When In_Co in Co (Fm-3m) (on 1 of 27 sublattice sites) is calculated with r²SCAN, the substitution energy is 1.17 eV.

We ran PET-MAD-S 1.6 (machine-learned potential) on As1 Fr1 Li2(010) (Pmmn) (14.1-Å-thick slab) and found that its surface formation energy is 0.39 J m⁻².

We ran HSE on Ca_Li in Li1 O3 Ru1 (R-3c) (on 1 of 8 sublattice sites) (remark: doubtful: a missing or small moment may come from starting with too little spin, or none) and found that its N(E) within ~0.4 eV of EF is 0.405 states/eV per atom.

When a neutral C vacancy (site 1 of 2) in Zr5C4N (C2/m) (30-atom cell, from the pure elements) is calculated with DFT-LDA (remark: doubtful: it includes the strain energy of another functional's geometry), the formation energy is 1.43 eV.

When a film, in (100) orientation, of Ga1 Mg2 Pt1 Sr1 (approximately 9 Å thick, with Al on the outermost Ga sites) is calculated with HISS, the calculated VBM–CBM gap is 0.00 eV.

When the (100) surface of SrNi2P2 (I4/mmm) (3.9 Å film) is calculated with r²SCAN, the EA is 4.59 eV.

We ran GGA-PBEsol on neutral v_Ca in Ca1 H4 K1 Rb1 (I4mm) (35-atom supercell, referenced to the pure elements) and found that its formation energy is 6.68 eV.

When Zn_Ag in Ag2 Au10 Ca1 (P-1) (on 1 of 4 sublattice sites) is calculated with r2SCAN+SOC (remark: doubtful: it includes the strain energy of another functional's geometry), the substitution energy is -0.66 eV.

We ran GGA-PBEsol on Au1 Hf4 Ir1 Si4 (P4/m) and found that its N(E) within ~0.4 eV of EF is 0.407 states/eV per atom and its enthalpy of mixing ΔH_mix from the P4/mbm end members Hf2IrSi2 and Hf2AuSi2 is 13.71 meV atom⁻¹.

We ran r²SCAN on Cd substituting for Pd in PdTe2 (P-3m1) (16.7% Cd) and found that its N(E) within ~0.4 eV of EF is 0.462 states/eV per atom.

When As substituting for Se (site 2 of 2) in ZnIn2S2Se2 (P1) (1 in 10) is calculated with PET-OMat-S (machine-learned potential), the substitution energy is 1.68 eV.

When Al1 Mo1 Rh2(110) (P4/mmm) (9.9-Å-thick slab) is calculated with HSE, the work function Φ is 4.56 eV.

When Au2 Sn1(101) (I4/mmm) (17.0-Å-thick slab) is calculated with PET-OMat-S (machine-learned potential), the surface formation energy is 0.55 J m⁻².

We ran r²SCAN on Bi3 P1 Sn2 Zn2 (C2) and found that its N(E) within ~0.4 eV of EF is 0.069 states/eV per atom.

We ran r²SCAN on Co2 Ga1 Y2(100) (Cmmm) (7.4-Å-thick slab) and found that its N(E) within ~0.2 eV of EF is 0.654 states/eV per atom, its spin polarization near the Fermi level is -14.38 % and its maximum local spin moment is 1.806 Bohr magnetons.

When a neutral Au vacancy (site 2 of 5) in BaCaAu10 (Pmmm) (24-atom cell, from the pure elements) is calculated with PET-OMAD-S (machine-learned potential), the formation energy is 0.90 eV.